Computed values

At the PET-OMAD-S (machine-learned potential) level, Ba2 Pb1 Se3 Sr1 Te1 (Pm) (remark: without LO-TO splitting) shows a top optical phonon of 144 cm⁻¹. At the DFT (PBEsol) level, Cs3BrCl2 (Cmcm) shows a mean electron mass of 0.39 electron masses. According to DFT (PBEsol), Cs2ZnGeTe4 (I-42m) has an elastic Debye temperature of 128.1 K. At the PET-OMAD-S (machine-learned potential) level, Ag2 In1 Lu1 (Fm$\bar{3}$m) shows a volume of 20 Å³ per atom. According to hybrid DFT (HSE06), hexagonal cadmium(II) selenide (biaxially strained by -1% in the (11$\bar{2}$0) plane) has a calculated smallest direct gap of 1.577 eV. When unstrained CdSe (hexagonal, P63mc) is measured, the band gap is 1.8 eV. At the hybrid DFT (HSE06) level, Al1 As7 In6 (I$\bar{4}$m2) (lattice fixed to that of In$_{6}$AlP$_{7}$) shows a calculated band gap of 1.3 eV. According to hybrid DFT (HSE06), Co1 Ni5 (P$\bar{6}$2m) (remark: doubtful) has a volume of 11 Å³ per atom. At the PET-MAD-S 1.6 (machine-learned potential) level, InGa5As3Sb3 (P3m1) (+1.6% biaxial strain in the (0001) plane) shows an energy relative to the unstrained cell of 5.100 meV/atom and a mean in-plane stress, positive in tension of 1.859 GPa.